transition-state theory on ωB97M-V//r2SCAN+rVV10 run on H-covered Si(001)-2×1, reaction SnH4(g) + H* → SnH3* + H2(g) (exchange with a surface group; the molecule's Sn atom gives one of its own H atoms to the leaving group, and takes the surface's) at a surface Si atom, 2.36 nm² cell (remark: not checked against measurements) finished: common logarithm of the barrier-crossing frequency per free site, in s⁻¹, from the gas at 1 Torr and 400 °C = -10.2, common logarithm of the barrier-crossing frequency per free site, in s⁻¹, from the gas at 1 Torr and 600 °C = -6.7, common logarithm of the barrier-crossing frequency per free site, in s⁻¹, from the gas at 1 Torr and 800 °C = -4.4, common logarithm of the barrier-crossing frequency per free site, in s⁻¹, from the gas at 1 Torr and 1000 °C = -2.8, log10 k_ads→TS (k in s⁻¹) at 400 °C = -2.7, log10 k_ads→TS (k in s⁻¹) at 600 °C = 1.2
transition-state theory on HSE06-D3(BJ)//r2SCAN+rVV10 run on hydroxylated (101) surface of α-cristobalite SiO2, 4.9 OH nm⁻², all single silanols, reaction O-H* + SiMe3Cl → O-SiMe3* + HCl (first ligand exchange), surface supercell of 1.63 nm² (remark: r2SCAN+rVV10 missed its lab check on barriers) finished: common logarithm of the barrier-crossing frequency per free site, in s⁻¹, from the gas at 1 Torr and 100 °C = -6.5, common logarithm of the barrier-crossing frequency per free site, in s⁻¹, from the gas at 1 Torr and 200 °C = -5.1, common logarithm of the barrier-crossing frequency per free site, in s⁻¹, from the gas at 1 Torr and 300 °C = -4.1, common logarithm of the barrier-crossing frequency per free site, in s⁻¹, from the gas at 1 Torr and 400 °C = -3.4, log10 k_ads→TS (k in s⁻¹) at 100 °C = -3.1, log10 k_ads→TS (k in s⁻¹) at 200 °C = 0.0
transition-state theory on HSE06-D3(BJ)//r2SCAN+rVV10 run on a-Si3N4 with 4.3 NH2/nm² and 4.3 NH/nm², etch step (*N)3Si(NH2) + H2O(g) → (*N)2Si(NH2)(OH) + *NH (H2O breaking the Si-N back bond), Si site, reactant r(Si-N) = 1.72, 1.75, 1.77, 1.77 Å, rupture of the 1.77 Å bond, A_cell = 1.16 nm² (remark: r2SCAN+rVV10 missed its lab check on barriers; a lower path may exist; its edge-sharing tetrahedra may be unusually reactive; one patch of a glass that a learned potential made; one site of one small amorphous model; the surface is metastable, as it has a lower form) finished: log10 of the elementary-step rate per free surface site in s⁻¹ from the gas at p = 1 Torr and T = 25 °C = -28.5, log10 of the elementary-step rate per free surface site in s⁻¹ from the gas at p = 1 Torr and T = 250 °C = -15.7, log10 of the elementary-step rate per free surface site in s⁻¹ from the gas at p = 1 Torr and T = 600 °C = -8.8, log10 of the elementary-step rate constant in s⁻¹ from the adsorbed state at T = 25 °C = -28.1, log10 of the elementary-step rate constant in s⁻¹ from the adsorbed state at T = 250 °C = -11.0, log10 of the elementary-step rate constant in s⁻¹ from the adsorbed state at T = 600 °C = -1.9
transition-state theory on r2SCAN+rVV10 run on otherwise H-covered Si(001)-2×1 with rebonded SB steps, reaction SiH3CH3(g) → SiH2CH3* + H* (dissociative adsorption) at two neighbouring rebonded atoms at a step's foot (bare Ge and bare Ge), 4.73 nm² cell (remark: this method missed its lab check on barriers) finished: common logarithm of the barrier-crossing frequency per free site, in s⁻¹, from the gas at 1 Torr and 400 °C = 3.6, common logarithm of the barrier-crossing frequency per free site, in s⁻¹, from the gas at 1 Torr and 600 °C = 3.3, common logarithm of the barrier-crossing frequency per free site, in s⁻¹, from the gas at 1 Torr and 800 °C = 3.2, common logarithm of the barrier-crossing frequency per free site, in s⁻¹, from the gas at 1 Torr and 1000 °C = 3.1, log10 k_ads→TS (k in s⁻¹) at 400 °C = 11.0, log10 k_ads→TS (k in s⁻¹) at 600 °C = 11.3